{"formula": "MgZrRuSn", "sg": "F-43m", "xc": "SevenNet-l3i5 (machine-learned potential)", "lowest optical phonon at the zone centre (negative if imaginary) [cm⁻¹]": -74.16}
{"formula": "TiO2", "sg": "P42/nmc", "xc": "CHGNet 0.3.0 (machine-learned potential)", "lowest optical phonon at the zone centre (negative if imaginary) [cm⁻¹]": 134.1}